Calculated properties

Task: estimate the DFT-PBEsol result for MgSb4O8 in P-1.
Answer: compression modulus 78 GPa

Q: What does r²SCAN+SOC give for CuIn2Pt3 in #164?
A: The N(E) within ~0.2 eV of EF is 0.383 states/eV per atom.